Crystal, Space group, Functional, Vickers hardness predicted by an empirical model [GPa], Polycrystalline longitudinal sound velocity [km/s], vt (polycrystal) [km/s], Debye temperature from elastic wave velocities [K], lab value
zinc-blende aluminum arsenide, -, PET-OMAD-S (machine-learned potential), 5.528, 5.612, 3.148, 367.3, "microindentation hardness = 4.8 GPa, longitudinal speed of sound = 5.7 km/s (approximate, derived from GaAs/AlAs superlattice line frequencies with elastic model, along growth axis, Raman folded acoustic phonons), Debye temperature = 417 K (cubic, 300 K)"
Ga2Al2PSb2As, C2, DFT-PBEsol, 5.513, 4.988, 2.839, 321.9, -
Sn7C, P-43m, DFT-PBEsol, 2.496, 3.509, 1.663, 180.8, -
Ga2AlAs2P, Cm, DFT-PBEsol, 6.565, 5.495, 3.143, 372.0, -
GaAl3Sb3As, Pmm2, DFT-PBEsol, 4.737, 4.688, 2.648, 290.8, -
SnCGeSi5, Pmm2, HISS, 10.93, 7.228, 4.365, 540.5, -
Al3BAs2P2, Fmm2, DFT-PBEsol, 8.099, 7.033, 4.024, 498.6, -
Al7P4SbAs2, P1, DFT-PBEsol, 6.180, 6.481, 3.619, 426.9, -
Al4N3P, P-43m, PET-OMat-S (machine-learned potential), 12.48, 9.521, 5.318, 752.5, -
Al4Si3GeP4, Cm, DFT-HSE06, 8.169, 7.886, 4.567, 549.3, -